First-principles data

Ga on W's site in amorphous W2N, mean over sites by PBEsol on r2SCAN geometries (remark: not checked against measurements; a learned potential made the glass) => substitution energy relative to bulk Ga and bulk W -0.19 eV
Hf in place of one Rh atom 0.7 Å below the stepped Rh(211) surface by BEEF-vdW on rescaled rev-vdW-DF2 geometries (remark: the same calculation in rev-vdW-DF2 missed its lab check on pure metals) => ΔE_sub (Hf from Hf(s), Rh to Rh(s)) -2.70 eV, seg. energy (ref. like site at depth 4.5 Å, negative favors this site) -0.39 eV
Sb in place of one Si atom 4.2 Å below the Si-terminated MnP-type RhSi(011) surface, axes b < a < c by r2SCAN+rVV10 on rescaled rev-vdW-DF2 geometries (remark: the same calculation in rev-vdW-DF2 missed its lab check on pure metals) => substitution energy E_sub with SbH3 gas minus 3/2 H2 as the Sb reservoir and solid Si as the Si reservoir 0.04 eV
substitutional Zn at a site 4.4 Å below the Mo(110) surface by r2SCAN+rVV10 on rescaled rev-vdW-DF2 geometries (remark: the same calculation in rev-vdW-DF2 missed its lab check on pure metals) => ΔE_sub (Zn from Zn(s), Mo to Mo(s)) 0.51 eV